DFT results

At the r2SCAN+rVV10 level, rhombohedral Tl8TeI3Cl3 (space group R-3m, No. 166) shows a normalized first moment of the occupied Te 5p projected density of states about the VBM of -1.14 eV, an I 5p electron count per atom (filled states) of 5.2, a normalized first moment of the occupied I 5p projected density of states about the VBM of -1.92 eV, a Cl 3p electron count per atom (filled states) of 5.4 and a normalized first moment of the occupied Cl 3p projected density of states about the VBM of -2.97 eV.

According to r2SCAN+rVV10, vacancy-ordered double perovskite SnCs2Br6 (space group Fm-3m, No. 225) has a normalized first moment of the occupied Br 4p projected density of states about the VBM of -1.23 eV.

According to r2SCAN+U+rVV10, TlMnIBr2 (space group P21/m) has a normalized first moment of the occupied I 5p projected density of states about the VBM of -1.21 eV, a Br 4p electron count per atom (filled states) of 5.5 and a normalized first moment of the occupied Br 4p projected density of states about the VBM of -2.13 eV.

At the r2SCAN+rVV10 level, orthorhombic CdGdKTe3 (space group Cmcm, No. 63) shows a normalized first moment of the occupied Cd 4d projected density of states about the VBM of -8.52 eV, a Te 5s electron count per atom (filled states) of 1.8, a normalized first moment of the occupied Te 5s projected density of states about the VBM of -10.41 eV, a Te 5p electron count per atom (filled states) of 4.8 and a normalized first moment of the occupied Te 5p projected density of states about the VBM of -1.77 eV.

According to r2SCAN+rVV10, monoclinic C4H10SeSn (space group P2_1/c, No. 14) has a normalized first moment of the occupied H 1s projected density of states about the VBM of -5.62 eV, a Se 4p electron count per atom (filled states) of 4.1 and a normalized first moment of the occupied Se 4p projected density of states about the VBM of -2.73 eV.

According to r2SCAN+rVV10, RbKPaCl6 (space group P-31c) has a normalized first moment of the occupied Pa 5f projected density of states about the VBM of -1.63 eV, a Cl 3p electron count per atom (filled states) of 5.4 and a normalized first moment of the occupied Cl 3p projected density of states about the VBM of -4.01 eV.

According to r2SCAN+U+rVV10, rhombohedral Fe2AgTlCl8 (space group R-3, No. 148) has a normalized first moment of the occupied Fe 3d projected density of states about the VBM of -5.85 eV, a Cl 3p electron count per atom (filled states) of 5.5 and a normalized first moment of the occupied Cl 3p projected density of states about the VBM of -2.33 eV.

According to r2SCAN+rVV10, orthorhombic InSrRbTe3 (space group Cmcm, No. 63) has a normalized first moment of the occupied Te 5s projected density of states about the VBM of -10.11 eV, a Te 5p electron count per atom (filled states) of 4.8 and a normalized first moment of the occupied Te 5p projected density of states about the VBM of -1.48 eV.

According to r²SCAN, monoclinic PuNa2Se2S (space group C2/m, No. 12) has a normalized first moment of the occupied S 3p projected density of states about the VBM of -1.99 eV.

According to r2SCAN+rVV10, FrAgThTe3 (space group Cmcm) has a normalized first moment of the occupied Te 5s projected density of states about the VBM of -10.35 eV, a Te 5p electron count per atom (filled states) of 4.6 and a normalized first moment of the occupied Te 5p projected density of states about the VBM of -1.76 eV.

At the r2SCAN+rVV10 level, monoclinic Al2MgBa2Sb4 (space group C2/m, No. 12) shows a normalized first moment of the occupied Sb 5p projected density of states about the VBM of -2.55 eV.

According to r2SCAN+U+rVV10, trigonal V2PbCl6 (space group P-31m, No. 162) has a normalized first moment of the occupied Cl 3p projected density of states about the VBM of -3.76 eV.

According to r2SCAN+rVV10, orthorhombic CaTlK2Br5 (space group Cmc2_1, No. 36) has a normalized first moment of the occupied Br 4p projected density of states about the VBM of -1.79 eV.

At the r2SCAN+rVV10 level, monoclinic Ag3CeBr7 (space group Cm, No. 8) shows a normalized first moment of the occupied Br 4p projected density of states about the VBM of -2.57 eV.

At the r2SCAN+rVV10 level, monoclinic MgYRbTe3 (space group P2_1/m, No. 11) shows a normalized first moment of the occupied Te 5p projected density of states about the VBM of -1.63 eV.

According to r2SCAN+rVV10, triclinic PaRbCl14 (space group P1, No. 1) has a normalized first moment of the occupied Cl 3p projected density of states about the VBM of -1.85 eV.

At the r²SCAN level, orthorhombic UNiSrSe3 (space group Cmcm, No. 63) shows a normalized first moment of the occupied Se 4p projected density of states about the VBM of -3.86 eV.

According to r2SCAN+rVV10, monoclinic AuMgLaTe3 (space group P2_1/m, No. 11) has a normalized first moment of the occupied Te 5s projected density of states about the VBM of -11.15 eV, a Te 5p electron count per atom (filled states) of 4.7 and a normalized first moment of the occupied Te 5p projected density of states about the VBM of -2.59 eV.

According to r2SCAN+rVV10, Ho2GeI2 (space group R-3m) has a normalized first moment of the occupied I 5p projected density of states about the VBM of -3.56 eV.

At the r2SCAN+rVV10 level, hexagonal EuSHI (space group P6_3mc, No. 186) shows a normalized first moment of the occupied S 3p projected density of states about the VBM of -4.55 eV, an I 5p electron count per atom (filled states) of 5.3 and a normalized first moment of the occupied I 5p projected density of states about the VBM of -3.93 eV.

At the r2SCAN+rVV10 level, AgGa2AsSe2 (space group I-4m2) shows a normalized first moment of the occupied As 4s projected density of states about the VBM of -11.27 eV, an As 4p electron count per atom (filled states) of 3.7, a normalized first moment of the occupied As 4p projected density of states about the VBM of -3.41 eV, a Se 4p electron count per atom (filled states) of 4.6 and a normalized first moment of the occupied Se 4p projected density of states about the VBM of -3.24 eV.

At the r2SCAN+rVV10 level, rhombohedral TaHTeSe (space group R3m, No. 160) shows a normalized first moment of the occupied Te 5p projected density of states about the VBM of -2.49 eV, a Se 4p electron count per atom (filled states) of 4.4 and a normalized first moment of the occupied Se 4p projected density of states about the VBM of -2.75 eV.

According to r2SCAN+rVV10, orthorhombic SnTlK2Cl5 (space group Cmc2_1, No. 36) has a normalized first moment of the occupied Sn 5s projected density of states about the VBM of -4.71 eV, a Sn 5p electron count per atom (filled states) of 1.4, a Cl 3p electron count per atom (filled states) of 5.6 and a normalized first moment of the occupied Cl 3p projected density of states about the VBM of -2.52 eV.

According to r2SCAN+rVV10, tetragonal EuBa3Br8 (space group I4/mmm, No. 139) has a normalized first moment of the occupied Br 4p projected density of states about the VBM of -4.35 eV.

According to r²SCAN, Tl2PdPt3S6 (space group P-3m1) has a normalized first moment of the occupied Pt 5d projected density of states about the VBM of -3.19 eV, a S 3p electron count per atom (filled states) of 4.4 and a normalized first moment of the occupied S 3p projected density of states about the VBM of -3.66 eV.

At the r²SCAN level, tetragonal AlCd2AgS4 (space group I-42m, No. 121) shows a normalized first moment of the occupied S 3p projected density of states about the VBM of -2.54 eV.

According to r2SCAN+rVV10, tetragonal AgLuTe2 (space group P-42_1m, No. 113) has a normalized first moment of the occupied Te 5s projected density of states about the VBM of -11.29 eV, a Te 5p electron count per atom (filled states) of 4.6 and a normalized first moment of the occupied Te 5p projected density of states about the VBM of -2.81 eV.

At the r2SCAN+rVV10 level, orthorhombic Ga2CaTe4 (space group Cccm, No. 66) shows a normalized first moment of the occupied Te 5p projected density of states about the VBM of -2.13 eV.

According to r2SCAN+U+rVV10, NaTlMnBr4 (space group P21/m) has a normalized first moment of the occupied Br 4p projected density of states about the VBM of -1.64 eV.

According to r²SCAN, monoclinic Ag5GdRa2S6 (space group C2/m, No. 12) has a normalized first moment of the occupied S 3p projected density of states about the VBM of -2.58 eV.

At the r2SCAN+rVV10 level, KAcSn2Cl8 (space group P-1) shows a normalized first moment of the occupied Sn 5s projected density of states about the VBM of -4.06 eV, a Sn 5p electron count per atom (filled states) of 1.4, a Cl 3p electron count per atom (filled states) of 5.5 and a normalized first moment of the occupied Cl 3p projected density of states about the VBM of -2.06 eV.

According to r2SCAN+rVV10, trigonal Ce2H2BrCl3 (space group P3m1, No. 156) has a normalized first moment of the occupied Br 4p projected density of states about the VBM of -3.66 eV, a Cl 3p electron count per atom (filled states) of 5.3 and a normalized first moment of the occupied Cl 3p projected density of states about the VBM of -4.42 eV.